compound & symmetry & theory & remark & energy of formation [eV per atom] \\
\hline
magnesium germanium arsenide & I-42d & PBEsol & - & -0.23 \\
K3NaOBr2 & I4mm & PBEsol & - & -1.49 \\
platinum tantalum telluride (PtTa2Te6) & C2/m & r2SCAN+rVV10 & - & -0.38 \\
BaSc2Ni9 & R-3m & SOGGA & doubtful: it includes the strain energy of another functional's geometry & -0.22 \\
In4Rb4Po3Te & Cm & BEEF-vdW & doubtful: it includes the strain energy of another functional's geometry & -0.60 \\
La5ZnPb3 & P63/mcm & HSE06 & - & -0.69 \\
La3Cs3TeS5 & Cm & PBEsol & - & -1.82 \\
magnesium orthogermanate & Fddd & PBEsol & - & -2.29 \\